Simulation summary

[WC] SnTaSSe3, two-dimensional (2D) nanosheet (remark: doubtful): work function = 5.28 eV
[PBEsol] strontium platinum oxide (SrPtO3) (space group Cmcm), (110) surface plane, 9.2 Å film: work function = 4.48 eV
[r2SCAN] ruthenium arsenide (RuAs3) (space group P-1), (001) surface plane, 3.9 Å film: work function = 4.86 eV
[r2SCAN] tin bismuth telluride (Sn4BiTe5) (space group I4/m), (110) surface plane, 14.1 Å film: work function = 3.78 eV
[optB88-vdW] Mg7Sn (space group I4/mmm), (100) surface, 4.5 Å film: work function = 3.20 eV
[PBEsol] Ti5Ga3 (space group I4/mcm), (101) surface, 4.4 Å film: work function = 3.98 eV
[LDA] Mg-La-Pt compound Mg2LaPt2 (space group I4/mmm), (100) surface plane, 6.1 Å film: work function = 3.79 eV
[r²SCAN+rVV10] W-Fe-Ni compound WFe2Ni (space group I-4m2), (100) surface plane, 5.4 Å film: work function = 4.71 eV
[HSE06] W-Ni-Al compound WNiAl (space group Cmmm), (100) surface plane, 8.1 Å film: work function = 4.48 eV
[LDA] Au-Cu compound AuCu5 (space group Cmmm), (100) surface plane, 11.0 Å film: work function = 4.94 eV
[r²SCAN+rVV10] Mg-Rh-Al compound Mg2Rh2Al (space group P4/mbm), (100) surface plane, 12.6 Å film: work function = 3.71 eV
[HSE06] Hf-Ta-Fe compound Hf5TaFe4 (space group P4/mmm), (110) surface plane, 8.8 Å film: work function = 4.38 eV